DFT results

Within r²SCAN, the (100) facet of ordered Ge₀.₅Si₀.₅O₂ (Cmmm) (12.1 Å film) is found to have an E_surf of 1.35 J/m2.
Within LDA, the (100) facet of MnP-type nickel monosilicide (Pnma) (5.1 Å film) (remark: doubtful: it includes the strain energy of another functional's geometry) is found to have an E_surf of 2.61 J/m2.
The (111) facet of magnesium phosphide (Mg₃P₂) (Pn3̄m) (13.9 Å film) was studied in PBE, where its E_surf equals 0.38 J/m2.
The (001) facet of calcium magnesium silicide (CaMgSi) (Pnma) (8.2 Å film) was studied in LDA (remark: doubtful: it includes the strain energy of another functional's geometry), where its E_surf equals 0.98 J/m2.
The (112̄0) facet of GaAlAsBi (R3m) (10.5 Å film) was studied in PBE+D4 (remark: doubtful: it includes the strain energy of another functional's geometry), where its E_surf equals 0.57 J/m2.
The (100) surface of TiSi (Cmmm) (9.0 Å film) was studied in LDA (remark: doubtful: it includes the strain energy of another functional's geometry), where its E_surf equals 1.96 J/m2.
Within RPBE, the (100) facet of WSnO₄ (Cmmm) (3.4 Å film) (remark: doubtful: it includes the strain energy of another functional's geometry) is found to have an E_surf of 1.46 J/m2.
The (110) facet of alpha-cesium chloride (8.6 Å film) was studied in PET-OMAD-S (machine-learned potential), where its E_surf equals 0.16 J/m2.
The (101̄0) facet of cesium magnesium chloride (CsMgCl₃) (P6₃/mmc) (6.2 Å film) was studied in PET-OMat-S (machine-learned potential), where its E_surf equals 0.08 J/m2.
The (010) surface of FeSb2 (Pnnm) (12.9 Å film) was studied in PBEsol (remark: doubtful), where its E_surf equals 1.27 J/m2.
Within LDA, the (101̄0) facet of VMoN₂ (P6₃/mmc) (4.8 Å film) (remark: doubtful: it includes the strain energy of another functional's geometry) is found to have an E_surf of 2.96 J/m2.
Within PBE+D3(BJ), the (11-20) surface of SnSi3C4 (P3m1) (8.0 Å film) (remark: doubtful: it includes the strain energy of another functional's geometry) is found to have an E_surf of 2.33 J/m2.